First-principles data

tetragonal Ni<sub>2</sub>IrPd (P4/mmm); r2SCAN meta-GGA; elastic constant (C11) 379 GPa; elastic constant (C12) 150 GPa; elastic constant (C13) 183 GPa; elastic constant (C33) 289 GPa; elastic constant (C44) 137 GPa; elastic constant (C66) 87.0 GPa
monoclinic C<sub>14</sub>H<sub>8</sub>Br<sub>2</sub> (P2<sub>1</sub>); r²SCAN+rVV10; elastic constant (C46) 1.8 GPa
La3Zn3Si (Imm2); r2SCAN meta-GGA; elastic constant (C44) 25.3 GPa; elastic constant (C55) 25.6 GPa; elastic constant (C66) 32.5 GPa
orthorhombic Ba<sub>2</sub>Sr<sub>3</sub>Pd (Immm); r2SCAN meta-GGA; elastic constant (C11) 25.0 GPa; elastic constant (C12) 10.0 GPa; elastic constant (C13) 4.8 GPa; elastic constant (C22) 27.4 GPa; elastic constant (C23) 8.8 GPa; elastic constant (C33) 20.6 GPa
orthorhombic BiSc<sub>5</sub>Se<sub>4</sub> (Immm); r2SCAN meta-GGA; elastic constant (C44) 27.3 GPa; elastic constant (C55) 80.7 GPa; elastic constant (C66) 25.9 GPa
cubic MgHfPtZn (F-43m); r2SCAN meta-GGA; elastic constant (C11) 166 GPa; elastic constant (C12) 118 GPa; elastic constant (C44) 74.8 GPa
trigonal Y<sub>3</sub>AsS<sub>2</sub> (P-3m1); r2SCAN meta-GGA; elastic constant (C11) 163 GPa; elastic constant (C12) 47.6 GPa; elastic constant (C13) 65.5 GPa; elastic constant (C33) 144 GPa; elastic constant (C44) 76.9 GPa; elastic constant (C14) 26.9 GPa
orthorhombic Y<sub>2</sub>Nb<sub>3</sub>Ge<sub>4</sub> (Pnma); r2SCAN meta-GGA; elastic constant (C11) 265 GPa; elastic constant (C12) 70.2 GPa; elastic constant (C13) 69.8 GPa; elastic constant (C22) 259 GPa; elastic constant (C23) 84.6 GPa; elastic constant (C33) 238 GPa
rhombohedral AgSn(SO<sub>4</sub>)<sub>2</sub> (R-3); r2SCAN meta-GGA; elastic constant (C11) 82.5 GPa; elastic constant (C12) 46.8 GPa; elastic constant (C13) 33.1 GPa; elastic constant (C33) 46.2 GPa; elastic constant (C44) 26.8 GPa; elastic constant (C14) 3.2 GPa
tetragonal ScMgIrPt (P4mm); r2SCAN meta-GGA; elastic constant (C11) 227 GPa; elastic constant (C12) 128 GPa; elastic constant (C13) 108 GPa; elastic constant (C33) 254 GPa; elastic constant (C44) 79.1 GPa; elastic constant (C66) 97.5 GPa
monoclinic MgV<sub>4</sub>O<sub>10</sub> (Pm); r²SCAN+U; elastic constant (C46) -6.4 GPa
orthorhombic Mg<sub>3</sub>RhCu (Cmcm); r2SCAN meta-GGA; elastic constant (C11) 156 GPa; elastic constant (C12) 58.9 GPa; elastic constant (C13) 27.4 GPa; elastic constant (C22) 81.3 GPa; elastic constant (C23) 59.3 GPa; elastic constant (C33) 155 GPa
cubic Ag<sub>3</sub>InTiS<sub>4</sub> (P-43m); r²SCAN+rVV10 (remark: elastically unstable); elastic constant (C11) 62.6 GPa; elastic constant (C12) 28.8 GPa; elastic constant (C44) -1.0 GPa
tetragonal Ca<sub>2</sub>IrPd<sub>3</sub>Ga<sub>4</sub> (P-4m2); r2SCAN meta-GGA; elastic constant (C11) 134 GPa; elastic constant (C12) 78.4 GPa; elastic constant (C13) 96.0 GPa; elastic constant (C33) 134 GPa; elastic constant (C44) 29.5 GPa; elastic constant (C66) 37.3 GPa
monoclinic Ca<sub>3</sub>Sc<sub>2</sub>TaN<sub>6</sub> (C2/m); r2SCAN meta-GGA; elastic constant (C11) 326 GPa; elastic constant (C12) 96.2 GPa; elastic constant (C13) 86.1 GPa; elastic constant (C22) 328 GPa; elastic constant (C23) 85.8 GPa; elastic constant (C33) 331 GPa
triclinic Ge<sub>2</sub>B<sub>2</sub>O<sub>5</sub> (P1); r2SCAN meta-GGA; elastic constant (C24) -4.0 GPa; elastic constant (C25) 1.2 GPa; elastic constant (C26) -6.7 GPa; elastic constant (C34) 15.4 GPa; elastic constant (C35) 13.7 GPa; elastic constant (C36) -0.5 GPa
RbBe2P3O10 (C2/c); r2SCAN meta-GGA; elastic constant (C44) 30.5 GPa; elastic constant (C55) 20.1 GPa; elastic constant (C66) 33.2 GPa; elastic constant (C15) 6.0 GPa; elastic constant (C25) -7.6 GPa; elastic constant (C35) -0.6 GPa
tetragonal HfPtAl<sub>5</sub> (P4/mmm); r2SCAN meta-GGA; elastic constant (C11) 236 GPa; elastic constant (C12) 46.3 GPa; elastic constant (C13) 85.6 GPa; elastic constant (C33) 215 GPa; elastic constant (C44) 59.3 GPa; elastic constant (C66) 55.0 GPa
C14H20O6 (P-1); r²SCAN+rVV10; elastic constant (C45) -0.7 GPa; elastic constant (C46) -1.7 GPa; elastic constant (C56) 1.1 GPa
orthorhombic Hg<sub>2</sub>P<sub>3</sub>Br (Pbcn); r2SCAN meta-GGA; elastic constant (C11) 80.6 GPa; elastic constant (C12) 36.4 GPa; elastic constant (C13) 42.9 GPa; elastic constant (C22) 60.9 GPa; elastic constant (C23) 37.5 GPa; elastic constant (C33) 86.8 GPa
cubic Ta<sub>6</sub>Co<sub>16</sub>Si<sub>7</sub> (Fm-3m); r2SCAN meta-GGA; elastic constant (C11) 435 GPa; elastic constant (C12) 149 GPa; elastic constant (C44) 140 GPa
monoclinic SrHf(AsO<sub>4</sub>)<sub>2</sub> (C2/m); r2SCAN meta-GGA; elastic constant (C44) 55.7 GPa; elastic constant (C55) 38.0 GPa; elastic constant (C66) 32.6 GPa; elastic constant (C15) -19.5 GPa; elastic constant (C25) -20.0 GPa; elastic constant (C35) -11.0 GPa
trigonal K<sub>2</sub>PtF<sub>6</sub> (P-3m1); r2SCAN meta-GGA; elastic constant (C11) 64.3 GPa; elastic constant (C12) 23.0 GPa; elastic constant (C13) 20.9 GPa; elastic constant (C33) 47.1 GPa; elastic constant (C44) 13.6 GPa; elastic constant (C14) -2.8 GPa
MnPtSnO6 (P42nm); r²SCAN+U; elastic constant (C11) 255 GPa; elastic constant (C12) 233 GPa; elastic constant (C13) 158 GPa; elastic constant (C33) 491 GPa; elastic constant (C44) 105 GPa; elastic constant (C66) 219 GPa